Computed values

crystal & space group & system & functional & remark & formation energy with Fermi level in mid gap [eV] \\
\hline
monoclinic Mg₂CdTe₃ & Cc & missing magnesium atom, Wyckoff position 4a at (0, 0.08, 0), chemical potentials most favourable to the defect & r2SCAN+rVV10 with HSE06 band edges & further charges may be stable & 1.38 \\
tausonite (SrTiO₃) & - & lithium substituting for strontium, under the most favorable growth conditions for the defect & r2SCAN with HSE06 band edges & The perfect crystal gains by a distortion that a defect or a carrier set off in another calculation, so it is probably unstable at 0 K, and these numbers are for the undistorted form & 1.03 \\
orthorhombic MgAl₂O₄ & Cmcm & chromium substituting for magnesium, under the most favorable growth conditions for the defect & r2SCAN with HSE06 band edges & - & 0.97 \\
monoclinic Cu₂CdSnSe₃S & Cm & indium substituting for cadmium, under the most favorable growth conditions for the defect & r2SCAN with HSE06 band edges & - & 0.06 \\